According to r2SCAN molecular dynamics, a knocked-on silicon atom in SiO2 (α-quartz structure, bonded to 4 O, 180-atom cell at 0 K, kicked along [-0.76 1 -0.24 0.7], 9° from pointing at a bonded neighbour, on a line that passes 0.2 Å from the O atom 1.6 Å ahead, one trajectory after a recoil of 29.7 eV) has a kinetic energy of the primary knock-on atom at 37.07 fs of 0.07 eV, a kinetic energy of the primary knock-on atom at 56.87 fs of 0.01 eV, a kinetic energy of the primary knock-on atom at 82.84 fs of 0.49 eV, a kinetic energy of the primary knock-on atom at 123.93 fs of 0.87 eV, a kinetic energy of the primary knock-on atom at 185.37 fs of 0.13 eV and a kinetic energy of the primary knock-on atom at 278.12 fs of 0.10 eV.
At the r2SCAN molecular dynamics level, a recoiling O atom in HfO2 (monoclinic baddeleyite structure, axes a < b < c, β = 99°, bonded to 4 Hf, 192-atom cell at 0 K, kicked along [1 0.07 0.37], 61° from pointing at a bonded neighbour, on a line that passes 0.9 Å from the O atom 2.8 Å ahead, one trajectory after a recoil of 27.1 eV) shows a kinetic energy of the primary knock-on atom at 2.49 fs of 26.09 eV, a kinetic energy of the primary knock-on atom at 3.74 fs of 24.98 eV, a kinetic energy of the primary knock-on atom at 5.64 fs of 22.69 eV, a kinetic energy of the primary knock-on atom at 8.29 fs of 18.43 eV, a kinetic energy of the primary knock-on atom at 12.77 fs of 13.09 eV and a kinetic energy of the primary knock-on atom at 19.17 fs of 2.43 eV.
At the r2SCAN molecular dynamics level, a recoiling C atom in SiC (space group F-43m) (bonded to 4 Si, 184-atom cell at 0 K, kicked along [-0.08 -1 -0.75], 33° from pointing at a bonded neighbour, on a line that passes 0.5 Å from the C atom 3.0 Å ahead, one trajectory after a recoil of 29.7 eV) shows a kinetic energy of the primary knock-on atom at 270.43 fs of 0.07 eV and a kinetic energy of the primary knock-on atom at 404.94 fs of 0.20 eV.
At the r2SCAN molecular dynamics level, a knocked-on nitrogen atom in Si3N4 (β-Si3N4 structure, off the threefold axes, bonded to 3 Si, 182-atom cell at 0 K, kicked about 3° off [-1010], 55° from pointing at a bonded neighbour, on a line that passes 0.5 Å from the N atom 4.1 Å ahead, one trajectory after a recoil of 17.2 eV) shows a kinetic energy of the primary knock-on atom at 26.73 fs of 2.45 eV, a kinetic energy of the primary knock-on atom at 39.31 fs of 1.45 eV, a kinetic energy of the primary knock-on atom at 60.37 fs of 0.21 eV, a kinetic energy of the primary knock-on atom at 88.11 fs of 0.85 eV, a kinetic energy of the primary knock-on atom at 130.75 fs of 0.20 eV and a kinetic energy of the primary knock-on atom at 195.06 fs of 0.08 eV.
At the r2SCAN molecular dynamics level, a recoiling Mg atom in MgO (space group Fm-3m) (bonded to 6 O, 184-atom cell at 0 K, kicked along [-0.1 0.11 -1], 8° from pointing at a bonded neighbour, on a line that passes 0.3 Å from the O atom 2.1 Å ahead, one trajectory after a recoil of 97.2 eV) shows a kinetic energy of the primary knock-on atom at 384.77 fs of 0.19 eV.